WRu4Al3 (space group I4/mmm)
functional: PET-OMat-S (machine-learned potential)
polycrystalline shear modulus in the Voigt-Reuss-Hill approximation: 117.5 GPa
Young's modulus E in the Hill approximation: 301.0 GPa
c$_{11}$: 387.6 GPa
c$_{12}$: 155.0 GPa
c$_{13}$: 144.1 GPa
c$_{33}$: 391.1 GPa

CdSiP$_2$ (space group I-42d), under biaxial strain of +1.5% in the (001) plane, other dimensions fixed
functional: DFT (PBEsol)
m$_e$*: 0.35 m_e

BaSrCuAsO (space group Cm)
functional: sX-LDA
remark: doubtful: it includes the strain energy of another functional's geometry
relative energy vs. the Pm ordering with 57% heteroatomic pairs: 3.947 meV/atom

La$_4$Tl$_3$ (space group R-3)
functional: SOGGA
DOS within ~0.4 eV of E$_F$: 1.040 states/eV per atom